{"formula": "AlF adsorbed on the Al/Ni-terminated NiAl(110) surface", "xc": "RPBE//rev-vdW-DF2", "remark": "the same calculation in rev-vdW-DF2 missed its lab check on binding energies", "free energy of adsorption with harmonic vibrational contributions at 200 °C and 10 Pa [eV]": -0.75, "free energy of adsorption with harmonic vibrational contributions at 300 °C and 10 Pa [eV]": -0.52, "free energy of adsorption with harmonic vibrational contributions at 400 °C and 10 Pa [eV]": -0.29}
{"formula": "surface-bound PH3 on aluminum-terminated θ-CuAl2(001)", "xc": "rev-vdW-DF2", "remark": "this method missed its lab check on binding energies", "free energy of adsorption with harmonic vibrational contributions at 200 °C and 10 Pa [eV]": 0.58, "free energy of adsorption with harmonic vibrational contributions at 300 °C and 10 Pa [eV]": 0.79, "free energy of adsorption with harmonic vibrational contributions at 400 °C and 10 Pa [eV]": 1.00}
{"formula": "CO2_ads on tungsten (110)", "xc": "r2SCAN+rVV10//rev-vdW-DF2", "remark": "the same calculation in rev-vdW-DF2 missed its lab check on binding energies", "free energy of adsorption with harmonic vibrational contributions at 200 °C and 10 Pa [eV]": -0.71, "free energy of adsorption with harmonic vibrational contributions at 300 °C and 10 Pa [eV]": -0.46, "free energy of adsorption with harmonic vibrational contributions at 400 °C and 10 Pa [eV]": -0.21}
{"formula": "AlCl adspecies on the Al termination of Al3Ta(110)", "xc": "optB88-vdW//rev-vdW-DF2", "remark": "the same calculation in rev-vdW-DF2 missed its lab check on binding energies; some starts fell apart, so it may be short-lived", "free energy of adsorption with harmonic vibrational contributions at 200 °C and 10 Pa [eV]": -0.23, "free energy of adsorption with harmonic vibrational contributions at 300 °C and 10 Pa [eV]": 0.00, "free energy of adsorption with harmonic vibrational contributions at 400 °C and 10 Pa [eV]": 0.23}
{"formula": "Al(CH3)Br2 adsorbed on the Al/Sc-terminated Al3Sc(111) surface", "xc": "optB88-vdW//rev-vdW-DF2", "remark": "the same calculation in rev-vdW-DF2 missed its lab check on binding energies; some starts fell apart, so it may be short-lived", "free energy of adsorption with harmonic vibrational contributions at 200 °C and 10 Pa [eV]": -0.64, "free energy of adsorption with harmonic vibrational contributions at 300 °C and 10 Pa [eV]": -0.38, "free energy of adsorption with harmonic vibrational contributions at 400 °C and 10 Pa [eV]": -0.13}
{"formula": "HF adspecies on the Si termination of CoSi2(111)", "xc": "RPBE//rev-vdW-DF2", "remark": "the same calculation in rev-vdW-DF2 missed its lab check on binding energies", "free energy of adsorption with harmonic vibrational contributions at 200 °C and 10 Pa [eV]": 0.84, "free energy of adsorption with harmonic vibrational contributions at 300 °C and 10 Pa [eV]": 1.03, "free energy of adsorption with harmonic vibrational contributions at 400 °C and 10 Pa [eV]": 1.21}
{"formula": "Si(CH3)3(OC(CH3)(CHC(CH3)(O)))* on Ru(0001)", "xc": "optB88-vdW//rev-vdW-DF2", "remark": "the same calculation in rev-vdW-DF2 missed its lab check on binding energies", "free energy of adsorption with harmonic vibrational contributions at 200 °C and 10 Pa [eV]": -0.95, "free energy of adsorption with harmonic vibrational contributions at 300 °C and 10 Pa [eV]": -0.61, "free energy of adsorption with harmonic vibrational contributions at 400 °C and 10 Pa [eV]": -0.27}
{"formula": "C6H6_ads on molybdenum (321)", "xc": "RPBE//rev-vdW-DF2", "remark": "the same calculation in rev-vdW-DF2 missed its lab check on binding energies", "free energy of adsorption with harmonic vibrational contributions at 200 °C and 10 Pa [eV]": 0.22, "free energy of adsorption with harmonic vibrational contributions at 300 °C and 10 Pa [eV]": 0.48, "free energy of adsorption with harmonic vibrational contributions at 400 °C and 10 Pa [eV]": 0.74}
{"formula": "C2H6 adsorbed at the Si-terminated (011) face of MnP-structured RhSi, with axes b < a < c", "xc": "r2SCAN+rVV10//rev-vdW-DF2", "remark": "the same calculation in rev-vdW-DF2 missed its lab check on binding energies", "free energy of adsorption with harmonic vibrational contributions at 200 °C and 10 Pa [eV]": 0.65, "free energy of adsorption with harmonic vibrational contributions at 300 °C and 10 Pa [eV]": 0.84, "free energy of adsorption with harmonic vibrational contributions at 400 °C and 10 Pa [eV]": 1.02}
{"formula": "SiF4 adspecies on the Si termination of NbSi2(10-12)", "xc": "r2SCAN+rVV10//rev-vdW-DF2", "remark": "the same calculation in rev-vdW-DF2 missed its lab check on binding energies", "free energy of adsorption with harmonic vibrational contributions at 200 °C and 10 Pa [eV]": 0.81, "free energy of adsorption with harmonic vibrational contributions at 300 °C and 10 Pa [eV]": 1.02, "free energy of adsorption with harmonic vibrational contributions at 400 °C and 10 Pa [eV]": 1.22}
{"formula": "Al(C2H5)Cl2 adsorbed on the Al-terminated (110) surface of γ-TiAl", "xc": "r2SCAN+rVV10//rev-vdW-DF2", "remark": "the same calculation in rev-vdW-DF2 missed its lab check on binding energies; the slab's lower magnetic state isn't used", "free energy of adsorption with harmonic vibrational contributions at 200 °C and 10 Pa [eV]": -0.60, "free energy of adsorption with harmonic vibrational contributions at 300 °C and 10 Pa [eV]": -0.33, "free energy of adsorption with harmonic vibrational contributions at 400 °C and 10 Pa [eV]": -0.07}
{"formula": "HN(CH3)2 adsorbed on Si-terminated tetragonal WSi2(112)", "xc": "r2SCAN+rVV10//rev-vdW-DF2", "remark": "the same calculation in rev-vdW-DF2 missed its lab check on binding energies", "free energy of adsorption with harmonic vibrational contributions at 200 °C and 10 Pa [eV]": -0.30, "free energy of adsorption with harmonic vibrational contributions at 300 °C and 10 Pa [eV]": -0.05, "free energy of adsorption with harmonic vibrational contributions at 400 °C and 10 Pa [eV]": 0.20}